Simulation summary

Crystal, Case, Method, Remark, Result
amorphous SiO2 with 1.4 free OH per nm², "one impact of a neutral 5 eV F atom, incident along the normal, on a line that passes 0.34 Å from O 0.6 Å below the top and 1.46 Å from Si 1.2 Å below the top, slab at 0 K", r2SCAN molecular dynamics, "the total energy wasn't well conserved; one trajectory, not a mean; a learned potential made the glass", "final Ek(remaining atoms) at t = 236 fs 2.98 eV; potential-energy increase ΔEp in the final frame, at 236 fs 0.31 eV; total energy absorbed by the damping that represents the bulk at the final time of 236 fs 1.61 eV"
bare monoclinic HfO2(-111), "C atom (bonded to O and Co; one of 5 alike) of intact adsorbed dicobalt hexacarbonyl tert-butylacetylene, coverage 0.76 per nm²", HSE06 ΔSCF on r2SCAN+rVV10 geometries, "its lab check passed, but had no case like this; at best metastable, as a reacted form is lower; less sure, as electrons probably drifted into a level that the hole pulls down", binding energy Eb of the carbon 1s level with respect to the vacuum level of the surface without adsorbates (calibrated to one measured line) 292.55 eV